Simulation summary

According to LAK, monoclinic Pb3Ti2SnO9 (space group Pm) ((001)-plane biaxial strain: +2.25%, cell clamped out of plane) has a calculated smallest valence-to-conduction band gap at the same k-point of 2.618 eV.
At the PBEsol level, tetragonal Nb8Ni2SnSi (space group P422) (biaxial ε∥ = +1.5%, (110) plane) shows a length of lattice vector a of 6.260 Å, a cell length c of 5.126 Å, a D_calc of 8.331 g/cm3, an avg. NN distance rNN of 2.568 Å, a minimum first-shell distance around Sn of 2.563 Å and a largest Sn–ligand distance in the first coordination shell of 2.831 Å.